monoclinic K3HSe2O8 (C2/m) | HSE06 | calculated VBM–CBM gap 5.90 eV
tetragonal HfSiF8 (P-4) | r2SCAN+rVV10 | calculated VBM–CBM gap 7.17 eV
trigonal Li2Pd(OH)6 (P-3) | HSE06 | calculated VBM–CBM gap 3.86 eV
BeB2C2 (P-3m1) | HSE06 | calculated VBM–CBM gap 2.29 eV
orthorhombic Cs2(O3)2(O2)Cl2 (Cmmm) | HSE06 | calculated VBM–CBM gap 1.49 eV
hexagonal LiMoAsS (P6_3mc) | r2SCAN+rVV10 | calculated VBM–CBM gap 1.01 eV
triclinic SrCuSb2O5 (P1) | r2SCAN | calculated VBM–CBM gap 2.17 eV
Ni11S24 (P2/m) | r2SCAN | calculated VBM–CBM gap 0.00 eV
tetragonal CsScO2 (I-42d) | HSE06 | calculated VBM–CBM gap 5.24 eV
trigonal Al2Sb3F15 (P31m) | HSE06 | calculated VBM–CBM gap 6.72 eV
triclinic YV6W (P-1) | r2SCAN | calculated VBM–CBM gap 0.00 eV
orthorhombic NaSbO3 (Cmcm) | DD-RSH-CAM with spin-orbit coupling | calculated VBM–CBM gap 5.58 eV [lab value: NaSbO3 (ilmenite, R-3): band gap = 3.6 eV]
tetragonal Na4CdOF4 (I4/mmm) | r2SCAN | calculated VBM–CBM gap 1.30 eV
trigonal CoNi (P-3m1) | r2SCAN | calculated VBM–CBM gap 0.00 eV
monoclinic Ba2ScCrN4 (C2/m) | r2SCAN | calculated VBM–CBM gap 0.92 eV
trigonal SnGeTe3 (P-31m) | HSE06 | calculated VBM–CBM gap 0.00 eV